Calculated properties

melt-quenched amorphous Ga30Ge20Sb20Te30 by r2SCAN+rVV10 (remark: a learned potential made the glass) => density 5.571 g/cm³, Young's modulus 44.7 GPa, mean coordination 3.50, mean bond length 2.658 Å, formation energy -0.0665 eV/atom
amorphous Zr76Mg24 oxide by r2SCAN+rVV10 (remark: a learned potential made the glass) => density 5.092 g/cm³, Young's modulus 136 GPa, mean coordination of the cations 6.11, mean bond length 2.110 Å, formation energy -3.52 eV/atom
melt-quenched amorphous 49.5In2O3–37.4Al2O3–13.1SnO2 (mol%) by r2SCAN+rVV10 (remark: a learned potential made the glass) => density 5.630 g/cm³, Young's modulus 124 GPa, mean coordination of the cations 5.27, mean bond length 2.025 Å, formation energy -2.35 eV/atom
melt-quenched amorphous As50Sb12Se38 by r2SCAN+rVV10 (remark: a learned potential made the glass) => density 4.731 g/cm³, Young's modulus 18.3 GPa, mean coordination 2.64, mean bond length 2.512 Å, formation energy -0.00480 eV/atom
melt-quenched amorphous Ge35S50Te15 by r2SCAN+rVV10 (remark: a learned potential made the glass) => density 3.521 g/cm³, Young's modulus 20.5 GPa, mean coordination 2.69, mean bond length 2.334 Å, formation energy -0.202 eV/atom
melt-quenched amorphous 50MgO–36SiO2–14SrO (mol%) by a learned potential => density 3.076 g/cm³, number density 77.66 atoms/nm³, mean coordination of the cations 4.878
melt-quenched amorphous 83.7HfO2–16.3Ta2O5 (mol%) by r2SCAN+rVV10 (remark: a learned potential made the glass) => density 8.980 g/cm³, Young's modulus 135 GPa, mean coordination of the cations 6.25, mean bond length 2.071 Å, formation energy -3.51 eV/atom
melt-quenched amorphous Sb25Ga15Te60 by a learned potential => density 5.738 g/cm³, number density 29.42 atoms/nm³, mean coordination 3.052
melt-quenched amorphous Sb21As19Se35Te25 by r2SCAN+rVV10 (remark: a learned potential made the glass) => density 5.241 g/cm³, Young's modulus 18.5 GPa, mean coordination 2.51, mean bond length 2.650 Å, formation energy -0.0416 eV/atom
a-Fe74P18Si8 by r2SCAN (remark: a learned potential made the glass) => density 6.957 g/cm³, mean coordination 12.1, mean bond length 2.555 Å, formation energy -0.144 eV/atom
melt-quenched amorphous 78.7HfO2–12.4Al2O3–9ZrO2 (mol%) by r2SCAN+rVV10 (remark: a learned potential made the glass) => density 8.011 g/cm³, Young's modulus 148 GPa, mean coordination of the cations 5.98, mean bond length 2.052 Å, formation energy -3.61 eV/atom
a-W63Nb37 by r2SCAN (remark: a learned potential made the glass) => density 14.46 g/cm³, mean coordination 12.9, mean bond length 2.940 Å, formation energy 0.314 eV/atom
amorphous As27Ge18Se46.8Te8.2 by a learned potential => density 4.331 g/cm³, number density 32.30 atoms/nm³, mean coordination 2.653
melt-quenched amorphous 23.9In2O3–38.7SnO2–32.3ZnO–5.2Al2O3 (mol%) by r2SCAN+rVV10 (remark: a learned potential made the glass) => density 6.313 g/cm³, Young's modulus 111 GPa, mean coordination of the cations 5.33, mean bond length 2.069 Å, formation energy -1.84 eV/atom
melt-quenched amorphous Zr0.41Hf0.32Al0.27O1.427N0.292 by r2SCAN+rVV10 (remark: a learned potential made the glass) => density 6.469 g/cm³, Young's modulus 150 GPa, mean coordination of the cations 5.80, mean bond length 2.070 Å, formation energy -3.20 eV/atom
melt-quenched amorphous 83SiO2–13.5P2O5–3.5Al2O3 (mol%) by r2SCAN+rVV10 (remark: a learned potential made the glass) => density 2.299 g/cm³, Young's modulus 58.2 GPa, mean coordination of the cations 4.02, mean bond length 1.612 Å, formation energy -2.79 eV/atom
melt-quenched amorphous As29Se40Te31 by r2SCAN+rVV10 (remark: a learned potential made the glass) => density 4.916 g/cm³, Young's modulus 15.6 GPa, formation energy 0.0292 eV/atom
melt-quenched amorphous Si33Ge32Te35 by r2SCAN+rVV10 (remark: a learned potential made the glass) => density 4.617 g/cm³, Young's modulus 46.4 GPa, mean coordination 3.29, mean bond length 2.510 Å, formation energy 0.101 eV/atom
melt-quenched amorphous 69.9Al2O3–23SiO2–7.1Lu2O3 (mol%) by r2SCAN+rVV10 (remark: a learned potential made the glass) => density 3.694 g/cm³, Young's modulus 140 GPa, mean coordination of the cations 4.62, mean bond length 1.836 Å, formation energy -3.23 eV/atom
melt-quenched amorphous 81ZrO2–19TiO2 (mol%) by r2SCAN+rVV10 (remark: a learned potential made the glass) => density 5.228 g/cm³, Young's modulus 131 GPa, mean coordination of the cations 6.38, mean bond length 2.098 Å, formation energy -3.60 eV/atom
melt-quenched amorphous 61.5ZrO2–26.8TiO2–11.7La2O3 (mol%) by r2SCAN+rVV10 (remark: a learned potential made the glass) => density 5.452 g/cm³, Young's modulus 119 GPa, mean coordination of the cations 6.57, mean bond length 2.194 Å, formation energy -3.63 eV/atom
melt-quenched amorphous 60.2Al2O3–30.5SiO2–9.3K2O (mol%) by r2SCAN+rVV10 (remark: a learned potential made the glass) => density 2.776 g/cm³, Young's modulus 109 GPa, mean coordination of the cations 4.74, mean bond length 1.987 Å, formation energy -3.10 eV/atom
melt-quenched amorphous Hf0.4La0.36Zr0.24O1.213N0.404 by r2SCAN+rVV10 (remark: a learned potential made the glass) => density 7.295 g/cm³, Young's modulus 111 GPa, mean coordination of the cations 6.11, mean bond length 2.273 Å, formation energy -3.18 eV/atom
amorphous In74Hf19W7 oxide by r2SCAN+rVV10 (remark: a learned potential made the glass) => density 7.456 g/cm³, Young's modulus 111 GPa, mean coordination of the cations 5.82, mean bond length 2.130 Å, formation energy -2.23 eV/atom